{"compound": "ordered Ge0.25Si0.75", "space_group": "P3m1, no. 156", "system": "uniaxially strained by -1% along [0001]", "method": "PBEsol", "remark": "doubtful: the gap is so narrow that the bands may be inverted", "harmonic average of the effective mass of holes over crystal directions [m0]": 0.203}
{"compound": "MgGeO2", "space_group": "R-3m", "system": "on the lattice of MgGeN2", "method": "PBE", "harmonic average of the effective mass of holes over crystal directions [m0]": 0.505}